Crystal & Space group & Functional & Formation enthalpy [eV/atom] \\
\hline
ordered Hf$_{0.5}$Ti$_{0.5}$C & P4/mmm & PET-MAD-S 1.6 (machine-learned potential) & -1.04 \\